Calculated properties

scalar-relativistic r2SCAN gives the K + Co system (two neutral atoms in free space) (lowest-energy electronic state found) a HOMO level at 0.2 Å separation of -3.87 eV, a HOMO level at 0.25 Å separation of -3.04 eV, a HOMO level at 0.3 Å separation of -4.02 eV, a HOMO level at 0.35 Å separation of -3.70 eV, a HOMO level at 0.4 Å separation of -3.43 eV and a HOMO level at 0.45 Å separation of -3.20 eV.
scalar-relativistic r2SCAN predicts that an isolated pair of neutral K and Re atoms (lowest electronic state found) has a HOMO level at 1.3 Å separation of -3.86 eV, a HOMO level at 1.4 Å separation of -3.76 eV, a HOMO level at 1.5 Å separation of -3.94 eV, a HOMO level at 1.6 Å separation of -3.82 eV, a HOMO level at 1.8 Å separation of -3.73 eV and a HOMO level at 2 Å separation of -3.45 eV.
scalar-relativistic r2SCAN gives an isolated pair of neutral Lu and Au atoms (lowest electronic state found) a HOMO level at 0.45 Å separation of -3.35 eV, a HOMO level at 0.5 Å separation of -4.02 eV, a HOMO level at 0.6 Å separation of -3.07 eV, a HOMO level at 0.7 Å separation of -3.04 eV, a HOMO level at 0.8 Å separation of -3.96 eV and a HOMO level at 0.9 Å separation of -4.33 eV.
scalar-relativistic r2SCAN gives an isolated pair of neutral Cl and Ru atoms (lowest electronic state found) a HOMO level at 2 Å separation of -4.74 eV.
scalar-relativistic r2SCAN gives the Ag + W system (two neutral atoms in free space) (lowest-energy electronic state found) a HOMO level at 0.9 Å separation of -3.98 eV, a HOMO level at 1 Å separation of -4.18 eV, a HOMO level at 1.1 Å separation of -4.40 eV, a HOMO level at 1.2 Å separation of -4.52 eV, a HOMO level at 1.3 Å separation of -4.27 eV and a HOMO level at 1.4 Å separation of -4.42 eV.
scalar-relativistic r2SCAN predicts that an isolated pair of neutral Sb and Cs atoms (lowest electronic state found) has a HOMO level at 0.8 Å separation of -3.82 eV, a HOMO level at 0.9 Å separation of -3.13 eV, a HOMO level at 1 Å separation of -3.52 eV, a HOMO level at 1.1 Å separation of -3.82 eV, a HOMO level at 1.2 Å separation of -3.98 eV and a HOMO level at 1.3 Å separation of -4.06 eV.
scalar-relativistic r2SCAN predicts that the Cs + Tl system (two neutral atoms in free space) (lowest-energy electronic state found) has a HOMO level at 0.9 Å separation of -2.43 eV, a HOMO level at 1 Å separation of -2.68 eV, a HOMO level at 1.1 Å separation of -2.97 eV, a HOMO level at 1.2 Å separation of -3.17 eV, a HOMO level at 1.3 Å separation of -3.28 eV and a HOMO level at 1.4 Å separation of -3.32 eV.
scalar-relativistic r2SCAN gives the V + Nb system (two neutral atoms in free space) (lowest-energy electronic state found) a HOMO level at 0.25 Å separation of -5.78 eV, a HOMO level at 0.3 Å separation of -5.54 eV, a HOMO level at 0.35 Å separation of -5.05 eV, a HOMO level at 0.4 Å separation of -3.94 eV, a HOMO level at 0.45 Å separation of -4.92 eV and a HOMO level at 0.5 Å separation of -3.79 eV.
scalar-relativistic r2SCAN gives the Mg + Bi system (two neutral atoms in free space) (lowest-energy electronic state found) a HOMO level at 2 Å separation of -4.50 eV, a HOMO level at 2.2 Å separation of -4.24 eV, a HOMO level at 2.4 Å separation of -4.04 eV and a HOMO level at 2.6 Å separation of -4.01 eV.
scalar-relativistic r2SCAN gives the Ag + Tl system (two neutral atoms in free space) (lowest-energy electronic state found) a HOMO level at 1.5 Å separation of -4.03 eV, a HOMO level at 1.6 Å separation of -3.82 eV, a HOMO level at 1.8 Å separation of -4.14 eV, a HOMO level at 2 Å separation of -4.27 eV, a HOMO level at 2.2 Å separation of -4.32 eV and a HOMO level at 2.4 Å separation of -4.32 eV.
scalar-relativistic r2SCAN predicts that the Na + Ca system (two neutral atoms in free space) (lowest-energy electronic state found) has a HOMO level at 2.6 Å separation of -2.80 eV, a HOMO level at 2.8 Å separation of -2.81 eV, a HOMO level at 3 Å separation of -2.83 eV and a HOMO level at 3.25 Å separation of -2.87 eV.
scalar-relativistic r2SCAN predicts that the Cd + Tl system (two neutral atoms in free space) (lowest-energy electronic state found) has a HOMO level at 2.6 Å separation of -3.37 eV and a HOMO level at 2.8 Å separation of -3.25 eV.
scalar-relativistic r2SCAN predicts that the Be + Bi system (two neutral atoms in free space) (lowest-energy electronic state found) has a HOMO level at 1.6 Å separation of -5.42 eV, a HOMO level at 1.8 Å separation of -5.02 eV, a HOMO level at 2 Å separation of -4.72 eV and a HOMO level at 2.2 Å separation of -4.38 eV.
scalar-relativistic r2SCAN gives the Na + Mn system (two neutral atoms in free space) (lowest-energy electronic state found) a HOMO level at 0.15 Å separation of -5.42 eV, a HOMO level at 0.2 Å separation of -5.30 eV, a HOMO level at 0.25 Å separation of -5.58 eV, a HOMO level at 0.3 Å separation of -5.49 eV, a HOMO level at 0.35 Å separation of -5.21 eV and a HOMO level at 0.4 Å separation of -5.49 eV.
scalar-relativistic r2SCAN gives an isolated pair of neutral Si and Bi atoms (lowest electronic state found) a HOMO level at 2 Å separation of -6.04 eV and a HOMO level at 2.2 Å separation of -5.71 eV.
scalar-relativistic r2SCAN gives the Tc + Os system (two neutral atoms in free space) (lowest-energy electronic state found) a HOMO level at 1.4 Å separation of -3.85 eV, a HOMO level at 1.5 Å separation of -3.91 eV, a HOMO level at 1.6 Å separation of -3.99 eV, a HOMO level at 1.8 Å separation of -4.19 eV and a HOMO level at 2 Å separation of -4.36 eV.
scalar-relativistic r2SCAN gives the Ge + Sr system (two neutral atoms in free space) (lowest-energy electronic state found) a HOMO level at 2.2 Å separation of -3.18 eV, a HOMO level at 2.4 Å separation of -3.47 eV and a HOMO level at 2.6 Å separation of -3.62 eV.
scalar-relativistic r2SCAN predicts that the Mo + Ag system (two neutral atoms in free space) (lowest-energy electronic state found) has a HOMO level at 0.7 Å separation of -3.35 eV, a HOMO level at 0.8 Å separation of -4.27 eV, a HOMO level at 0.9 Å separation of -3.59 eV, a HOMO level at 1 Å separation of -4.20 eV, a HOMO level at 1.1 Å separation of -4.16 eV and a HOMO level at 1.2 Å separation of -4.02 eV.
scalar-relativistic r2SCAN gives an isolated pair of neutral Na and I atoms (lowest electronic state found) a HOMO level at 0.5 Å separation of -2.92 eV, a HOMO level at 0.6 Å separation of -3.19 eV, a HOMO level at 0.7 Å separation of -4.24 eV, a HOMO level at 0.8 Å separation of -4.95 eV, a HOMO level at 0.9 Å separation of -5.07 eV and a HOMO level at 1 Å separation of -5.10 eV.
scalar-relativistic r2SCAN gives the B + Mo system (two neutral atoms in free space) (lowest-energy electronic state found) a HOMO level at 1.5 Å separation of -4.60 eV and a HOMO level at 1.6 Å separation of -4.03 eV.
scalar-relativistic r2SCAN predicts that an isolated pair of neutral Cr and Tc atoms (lowest electronic state found) has a HOMO level at 0.6 Å separation of -3.20 eV, a HOMO level at 0.7 Å separation of -2.99 eV, a HOMO level at 0.8 Å separation of -2.99 eV, a HOMO level at 0.9 Å separation of -3.16 eV, a HOMO level at 1 Å separation of -3.30 eV and a HOMO level at 1.1 Å separation of -3.35 eV.
scalar-relativistic r2SCAN gives the Mg + Os system (two neutral atoms in free space) (lowest-energy electronic state found) a HOMO level at 0.6 Å separation of -5.00 eV, a HOMO level at 0.7 Å separation of -4.64 eV, a HOMO level at 0.8 Å separation of -4.60 eV, a HOMO level at 0.9 Å separation of -3.71 eV, a HOMO level at 1 Å separation of -3.85 eV and a HOMO level at 1.1 Å separation of -4.18 eV.
scalar-relativistic r2SCAN predicts that the Ne + V system (two neutral atoms in free space) (lowest-energy electronic state found) has a HOMO level at 2.6 Å separation of -2.75 eV.
scalar-relativistic r2SCAN gives the H + He system (two neutral atoms in free space) (lowest-energy electronic state found) a HOMO level at 0.05 Å separation of -3.24 eV, a HOMO level at 0.07 Å separation of -3.23 eV, a HOMO level at 0.1 Å separation of -3.20 eV, a HOMO level at 0.125 Å separation of -3.17 eV, a HOMO level at 0.15 Å separation of -3.15 eV and a HOMO level at 0.2 Å separation of -3.10 eV.